Calculated properties

monoclinic Sr<sub>3</sub>P<sub>14</sub> (strontium phosphide) [P2<sub>1</sub>/c], sulfur replacing phosphorus, Wyckoff 4e, fractional coordinates (0.43, 0.55, 0.82), defect formation energy minimized over allowed chemical potentials by r2SCAN with HSE06 band edges (remark: further charges may be stable) -> defect formation energy at the valence band maximum (q = +1) 0.61 eV, defect formation energy at the valence band maximum (q = 0) 2.12 eV, defect formation energy at the valence band maximum (q = -1) 3.85 eV
monoclinic ordered BeGeAs<sub>1.5</sub>P<sub>0.5</sub> [C2], vacancy on the phosphorus sublattice, optimal growth conditions for forming the defect by r2SCAN with HSE06 band edges (remark: further charges may be stable) -> E<sub>form</sub> (E<sub>F</sub> at midgap) 1.99 eV